DFT results

clean GaSb(110) surface, etch step Cl2(g) → Cl (on 1 Ga) + Cl (on 1 Sb) (Cl2 breaking its Cl-Cl bond), 1.58 nm² slab model by RPBE//r2SCAN+rVV10 (remark: not checked against measurements) => energy change on forming the product from the separated reactants -2.46 eV
fragmentation SiH3SiHSiH3(a) → SiH3SiH(a) + SiH3(a) on (210)-oriented TiSi with silicon termination (axis convention b < c < a) by optB88-vdW//rev-vdW-DF2 (remark: not checked against measurements; an adsorbate has partly split) => reaction energy for separately adsorbed reactants and products 0.21 eV
the reaction HfCl* → Hf* + Cl* on Hf/N-terminated HfN(100) by r2SCAN+rVV10//rev-vdW-DF2 (remark: this method puts whole depositions too far uphill) => reaction energy for separately adsorbed reactants and products 0.54 eV
pristine Cu(111) surface, reaction F* + BF2* → BF3 (ligand's removal by a reducing agent's fragment; following BF3 → BF2* + F*; the grafted B is bonded to two Cu of the surface), lateral cell area of 0.88 nm² by RPBE//r2SCAN+rVV10 (remark: not checked against measurements) => reaction energy ΔE_r to the isolated products -1.85 eV, reaction energy with products still adsorbed -1.68 eV, energy of desorption of the gaseous product -0.17 eV
dissociation of adsorbed AlH(CH3)2 into adsorbed AlH(CH3) and CH3 on I-precovered, Al-terminated θ-CuAl2(001) (6.8 I/nm²), lateral cell area: 1.46 nm² by optB88-vdW//rev-vdW-DF2 (remark: this method puts whole depositions too far uphill; the surface itself rearranges; an adsorbed state may be short-lived) => reaction energy for separately adsorbed reactants and products -0.04 eV
loss of one H atom from adsorbed CH3NCH2 to the surface, forming CH3NCH* and H*, on Si-terminated Mo5Si3(110) by optB88-vdW//rev-vdW-DF2 (remark: not checked against measurements) => reaction energy for separately adsorbed reactants and products 0.17 eV
reaction Ir(EtCp)(cod)* + O* → Ir(cod)* + cyclo[C(CH2CH3)(O)CHCHCHCH]* on Ir(211), cod: 1,5-cyclooctadiene by RPBE//rev-vdW-DF2 (remark: this method puts whole depositions too far uphill; an adsorbate's ring lies on the surface, and has nearly left its metal) => reaction energy for separately adsorbed reactants and products -1.72 eV
P-doped silica glass (PSG, atomic P/Si = 1/8, Si32P4O74 supercell), reaction P=O + H2 → P(H)-OH of one molecule with one P=O bond, min. found across such bonds by r2SCAN+rVV10 (remark: this method missed its lab check on reaction energies; the glass is a bond-switching model) => reaction energy ΔE referenced to the isolated molecule and the bare glass, negative if favorable 0.54 eV
reaction AlH(MeCp)* → AlH* + (MeCp)* on Al-terminated D023-ZrAl3(110) by r2SCAN+rVV10//rev-vdW-DF2 (remark: this method puts whole depositions too far uphill) => reaction energy for separately adsorbed reactants and products 0.21 eV
W(110) surface reaction step WCl6(s) + AlH3(s) → WCl5(s) + AlH3Cl(s), with (s) denoting an adsorbed surface species by r2SCAN+rVV10//rev-vdW-DF2 (remark: this method puts whole depositions too far uphill) => reaction energy for separately adsorbed reactants and products -4.09 eV
SiH3CH3* → SiH2CH3* + H* step on Si-terminated NiSi2(111) at a CH3 precoverage of 5.2 nm⁻², lateral cell area: 1.15 nm² by r2SCAN+rVV10//rev-vdW-DF2 (remark: not checked against measurements) => reaction energy for separately adsorbed reactants and products -0.68 eV
elementary step SiI2OCH3* → CH3O* + SiI2* over silicon-terminated ZrSi2(021) indexed with c < a < b by r2SCAN+rVV10//rev-vdW-DF2 (remark: not checked against measurements) => reaction energy for separately adsorbed reactants and products -0.31 eV
reaction iPr-amd* → CH3CH(CH3)NCCH3* + CH3CH(CH3)N* on Ni/Si-terminated NiSi(010) (axes b < a < c), iPr-amd: N,N'-diisopropylacetamidinate by r2SCAN+rVV10//rev-vdW-DF2 (remark: not checked against measurements) => reaction energy for separately adsorbed reactants and products -0.92 eV
dissociative splitting of N2(ads) to 2 N(ads) over Al-terminated NiAl (100) by rev-vdW-DF2 (remark: not checked against measurements) => reaction energy for separately adsorbed reactants and products -2.02 eV
reaction AlH(N(CH3)2)2* → Al(N(CH3)2)2* + H* on Al/Ru-terminated RuAl(110) by r2SCAN+rVV10//rev-vdW-DF2 (remark: this method puts whole depositions too far uphill; the slab's lower magnetic state isn't used) => reaction energy for separately adsorbed reactants and products 0.22 eV
pristine Rh(111) surface, reaction Me* → CH2* + H* (ligand's decomposition on a metal; following CH4 → Me* + H), lateral cell area of 0.99 nm² by RPBE//r2SCAN+rVV10 (remark: not checked against measurements; its electronic state is in doubt; r2SCAN+rVV10's magnetism here may be an artefact; the initial surface has a lower form) => reaction energy ΔE 0.04 eV